Computed values

When IrI₄F₂ [I4/mmm, no. 139] (element: I) is calculated with DFT-r2SCAN, the electric field gradient Vzz at the I site is -79.35 10²¹ V/m², the asymmetry parameter of the electric field gradient at the iodine site is 0.48, the ¹²⁷I NQCC is 1320.1 MHz and the highest pure quadrupole resonance frequency of iodine-127 is 380.1 MHz.
We ran r²SCAN+D4 on tungsten(VI) dioxydiiodide [Imm2, no. 44] and found that its electric field gradient Vzz at the I site is 32.84 10²¹ V/m², its asymmetry parameter of the electric field gradient at the iodine site is 0.21 and its highest pure quadrupole resonance frequency of iodine-127 is 162.4 MHz.